Within r2SCAN+rVV10, an N dangling bond (backed by three Ga) near the interface of Al₂O₃ on GaN(0001) (1.0 Å into the GaN from interface 2, the N face, (000-1), of GaN against Al2O3, total charge 0, reaction: N• + H2 → N-H + H) (remark: one path at one site in one model; the top is that of the reactants' approach, before the bond breaks; not checked against measurements) is found to have a transition-state energy relative to the isolated neutral dangling bond and gas-phase H₂ of 0.35 eV.